Formula, Space group, Method, Result
MgAlSiN3, Cc, "PBEsol, for one domain at 0 K", magnitude of d33 along [001] 8.5 pC/N
HoCuGeCl6, R3, "r2SCAN, for one domain at 0 K", magnitude of d33 along [001] 62.9 pC/N
Ba4O3(O2), I4mm, "r2SCAN, for one domain at 0 K", magnitude of d33 along [001] 19.5 pC/N
BiMg2VO6, Cmcm, a symmetry test for piezoelectricity, "magnitude of d33 along [001] 0.0 pC/N; largest squared coupling factor of the longitudinal thickness mode 0.0 %; maximum longitudinal piezoelectric coefficient d33 0.0 pC/N; largest e33 over all crystal orientations 0.00 C/m²; largest transverse piezoelectric stress coefficient e31,f of a film clamped in plane 0.00 C/m²; maximum longitudinal piezoelectric voltage coefficient 0 mV m/N"